Calculations on Sc3VH11 in P4/mmm with DFT-r2SCAN yield a density of 3.22 g cm⁻³, an energy relative to the most stable decomposition products of 127 meV atom⁻¹, a cohesive energy per atom of 3.24 eV per atom and a density of states at the Fermi level of 0.17 per eV per atom.
With r2SCAN+U, we obtain for MgNiO2 in P4/mmm a density of 5.20 g cm⁻³ and an energy relative to the most stable decomposition products of -5 meV atom⁻¹.
Calculations on KLuTe2 in R-3m with r2SCAN+rVV10 yield a density of 5.77 g cm⁻³, an energy relative to the most stable decomposition products of -154 meV atom⁻¹ and a cohesive energy per atom of 4.20 eV per atom.
With r2SCAN+rVV10, we obtain for BaAuO2Br in Ama2 a density of 6.85 g cm⁻³, an energy relative to the most stable decomposition products of 273 meV atom⁻¹ and a cohesive energy per atom of 4.02 eV per atom.
Calculations on Cs3ZnCl5 in I4/mcm with r2SCAN+rVV10 yield a density of 3.58 g cm⁻³, an energy relative to the most stable decomposition products of -2 meV atom⁻¹ and a cohesive energy per atom of 3.29 eV per atom.
Calculations on RbAgBr3 in I4/mmm with r2SCAN+rVV10 yield a density of 4.72 g cm⁻³, an energy relative to the most stable decomposition products of -18 meV atom⁻¹, a cohesive energy per atom of 2.72 eV per atom and a density of states at the Fermi level of 0.19 per eV per atom.
Calculations on MoRePt2 in Pmm2 with DFT-r2SCAN yield a density of 18.68 g cm⁻³, an energy relative to the most stable decomposition products of 114 meV atom⁻¹, a cohesive energy per atom of 6.36 eV per atom and a density of states at the Fermi level of 0.64 per eV per atom.
With r2SCAN+U, we obtain for Ag3Ti2F14 in P-1 a density of 3.07 g cm⁻³.
With DFT-r2SCAN, we obtain for CaNi12 in I4/mmm a density of 8.00 g cm⁻³, an energy relative to the most stable decomposition products of 43 meV atom⁻¹, a cohesive energy per atom of 4.45 eV per atom and a density of states at the Fermi level of 1.21 per eV per atom.
Calculations on Co4NiGa in P-6 with DFT-r2SCAN yield a density of 9.08 g cm⁻³, an energy relative to the most stable decomposition products of 108 meV atom⁻¹, a cohesive energy per atom of 4.43 eV per atom and a density of states at the Fermi level of 0.99 per eV per atom.
With r2SCAN+rVV10, we obtain for LiAgAl2S4 in Pc a density of 3.03 g cm⁻³, an energy relative to the most stable decomposition products of 1 meV atom⁻¹ and a cohesive energy per atom of 4.26 eV per atom.
With r2SCAN+rVV10, we obtain for LiMnVO4 in Imma a density of 4.10 g cm⁻³, an energy relative to the most stable decomposition products of -8 meV atom⁻¹ and a cohesive energy per atom of 5.53 eV per atom.
With DFT-r2SCAN, we obtain for Pd2As in P6_3/mmc a density of 10.24 g cm⁻³, an energy relative to the most stable decomposition products of 151 meV atom⁻¹, a cohesive energy per atom of 3.91 eV per atom and a density of states at the Fermi level of 0.55 per eV per atom. In experiments on Pd2As (palladoarsenide, P2/m), the density is 10.42 g/cm³ (calculated from X-ray cell).
With r2SCAN+D4, we obtain for germanium(II) telluride in P6_3/mmc a density of 6.28 g cm⁻³ and a density of states at the Fermi level of 0.29 per eV per atom. In experiments on GeTe (R3m), the density is 6.14 g/cm³.
Calculations on Ca3BrCl2F3 in C2/m with DFT-PBE yield a density of 2.89 g cm⁻³, an energy relative to the most stable decomposition products of 11 meV atom⁻¹ and a cohesive energy per atom of 4.60 eV per atom.
Calculations on SbBO3 in Pna2_1 with DFT (LDA) yield a density of 4.74 g cm⁻³.
With r2SCAN+rVV10, we obtain for LaRhTe in F-43m a density of 8.12 g cm⁻³, an energy relative to the most stable decomposition products of 28 meV atom⁻¹ and a cohesive energy per atom of 5.45 eV per atom.
Calculations on Fe3CrO6 in R32 with r2SCAN+U yield a density of 5.20 g cm⁻³ and an energy relative to the most stable decomposition products of 21 meV atom⁻¹.
Calculations on vacancy-ordered double perovskite cesium titanium(IV) chloride with DFT-r2SCAN yield a density of 3.16 g cm⁻³, an energy relative to the most stable decomposition products of -137 meV atom⁻¹ and a cohesive energy per atom of 3.70 eV per atom. Measurements on it find a density of 3.28 g/cm³ (298 K).
With DFT-r2SCAN, we obtain for NpMoB4 in Pbam a density of 9.75 g cm⁻³, a cohesive energy per atom of 6.37 eV per atom and a density of states at the Fermi level of 0.34 per eV per atom.
Calculations on Cs2LiAlH6 in P-3m1 with DFT-r2SCAN yield a density of 3.13 g cm⁻³, an energy relative to the most stable decomposition products of -25 meV atom⁻¹ and a cohesive energy per atom of 2.44 eV per atom.
Calculations on Na2SnGe2O7 in P-1 with DFT-r2SCAN yield a density of 4.52 g cm⁻³ and a cohesive energy per atom of 4.66 eV per atom.
Calculations on Hf2IrGe in P2_1/m with DFT-PBE yield a density of 13.44 g cm⁻³, a cohesive energy per atom of 6.65 eV per atom and a density of states at the Fermi level of 0.65 per eV per atom.
Calculations on Li5BiI4 in P2_1/m with r2SCAN+D4 yield a density of 3.92 g cm⁻³ and an energy relative to the most stable decomposition products of 74 meV atom⁻¹.